DFT results

Formula & Space group & Functional & net spin moment [μ_B/atom] \\
\hline
FeCoB₂ & Pmc2₁ & TPSS & 0.28 \\
LaCoSb & P6₃/mmc & GGA-PBE & 0.25 \\